First-principles data

* trigonal InSb$_{4}$Te$_{7}$ in P$\bar{3}$m1, No. 164, biaxially strained by +0.8% in the (0001) plane: rev-vdW-DF2 computed band-gap energy 0.00 eV
* tetragonal CoIr$_{5}$Si$_{3}$ in I$\bar{4}$m2, No. 119: hybrid DFT (HSE06) computed band-gap energy 0.00 eV